orthorhombic Cs5HBr4 (space group Fmmm), S atom occupying a Br lattice site (site 2 of 2), 1 in 12 by DD-r2SCANH → largest atomic spin magnetic moment 0.883 μ_B
Cs2MnCl6 (space group Fm-3m) by TASK → largest atomic spin magnetic moment 3.334 μ_B
rhombohedral NaGdSe2 (space group R-3m), (11-20) surface plane, 4.1 Å film by PBEsol+D3(BJ)+U+SOC → largest atomic spin magnetic moment 6.857 μ_B, highest atom-resolved orbital moment mL in absolute value 0.002 μ_B
orthorhombic CuSiO3 (space group Pmma) by optB86b-vdW (remark: not the ground state) → largest atomic spin magnetic moment 0.638 μ_B
fluorite NpO2, (110) surface plane, 7.5 Å film by r2SCAN → largest atomic spin magnetic moment 3.037 μ_B
V8O19N (space group P1) by LDA → largest atomic spin magnetic moment 0.796 μ_B
tetragonal CdIn2O4 (space group I41/amd), W atom occupying a Cd lattice site, 1 in 4 by PBEsol (remark: doubtful: differences from other cells or methods may come from unequal k-meshes, smearings or other settings) → largest atomic spin magnetic moment 0.125 μ_B
orthorhombic AgCNS (space group Pnnm), Se atom occupying an Ag lattice site, 1 in 8 by HSE06 (remark: doubtful: the result may have an error that comes from the set-up or the analysis) → largest atomic spin magnetic moment 0.201 μ_B